DFT results

We ran HISS on a (010)-oriented film of Ca2PtP (thickness t ≈ 9 Å (ordered-cell indices), Ba substitution at the outermost Ca sites) and found that its work function is 2.48 eV. When Na substituting for Ge in MnCo2Ge [Fm-3m] (25% Na) is calculated with r2SCAN meta-GGA, the density of states within about 0.4 eV of the Fermi level is 0.620 states/eV per atom, the spin polarisation near the Fermi level is 12.41 %, the net spin moment of the cell is 17.89 μB and the largest spin moment on one atom is 3.322 μB. We ran HSE06 hybrid DFT on Ir substituting for Zn in zinc-blende ZnSe [F-43m] (1 in 16) and found that its computed widest gap near the Fermi level is 1.697 eV, its computed gap between filled and empty levels is 1.697 eV, its net spin moment of the cell is 3 μB and its largest spin moment on one atom is 1.834 μB. In the lab, undoped ZnSe (F-43m) shows a band gap of 2.6 eV (0 K). We ran SOGGA on the (100) facet of Sr2NiH5 [No. 107] (thickness t = 10.3 Å) (remark: doubtful: it includes the strain energy of another functional's geometry) and found that its surface energy is 0.77 J/m2. We ran r2SCAN meta-GGA on substitutional As on the Nb site in 211 MAX phase Nb2AlC (sublattice concentration 1/16) and found that its lattice constant a is 3.109 Å, its lattice constant c is 14.10 Å, its mean distance from the doped site to its 3 nearest neighbours is 2.474 Å and its change in volume per atom is 1.358 %. We ran HSE06 hybrid DFT on the (110) facet of TiAu3Zn2 [No. 123] (thickness t = 10.8 Å) and found that its computed band gap is 0.00 eV. We ran DFT (PBEsol) on the (010) surface of Cs2PdS2 [Immm] (7.4 Å film) and found that its electron affinity is 2.25 eV. We ran r2SCAN meta-GGA on NaCu4Se2S2 [No. 156] and found that its density of states within about 0.4 eV of the Fermi level is 0.276 states/eV per atom. When the (100) facet of Co2Ni3Al2 [No. 12] (thickness t = 3.7 Å) is calculated with DFT (PBEsol), the density of states within about 0.2 eV of the Fermi level is 1.413 states/eV per atom, the spin polarisation near the Fermi level is -65.93 % and the largest spin moment on one atom is 1.501 μB. When a 2D sheet of TaSn2PtSe8 [No. 6] (1L) is calculated with DFT-LDA (remark: doubtful: it includes the strain energy of another functional's geometry), the formation energy is -0.37 eV/atom. When a neutral missing N atom (site 2 of 2) in Zr8In2C3N3 [No. 164] (48 atoms per supercell, pure elements as reference) is calculated with r2SCAN meta-GGA, the formation energy is 4.30 eV. When Nb3HfV2GeSi2 [No. 38] is calculated with SevenNet-l3i5 (machine-learned potential), the bulk modulus is 157 GPa.